compound; space group; method; remark; highest optical phonon frequency at Γ [1/cm]
Y2N (yttrium nitride); R-3m; PET-MAD-S 1.6 (machine-learned potential); without LO-TO splitting; 342